Simulation summary

crystal	space group	system	theory	remark	result
B2 CoFe	-	neutral vacant Fe site (Va(Fe)), in the iron-rich limit, using a cell of 32 atoms	PBEsol	doubtful: it includes the strain energy of another functional's geometry	energy of formation 2.03 eV
orthorhombic Ge1 Ni2 Si1 (010) surface	Pmc21, orthorhombic	5.6 Å slab	PBE	doubtful: it includes the strain energy of another functional's geometry	γ_surf 1.91 J/m²